Calculated properties

1. monoclinic Sr$_2$Pd$_6$Sb (2 0 1) (C2/m): DFT (r2SCAN) workfunction 3.86 eV
2. orthorhombic CaGa (0 1 0) (Cmcm): r2SCAN+rVV10 workfunction 2.80 eV